DFT results

When In₂ZrBr₆ in I4/m, No. 87 is calculated with r2SCAN+rVV10 with independent particles and HSE06's gap, at 589 nm, the birefringence at 589 nm, if that lies below the direct gap is 0.013 and the refractive index at 589 nm, if that lies below the direct gap is 2.39.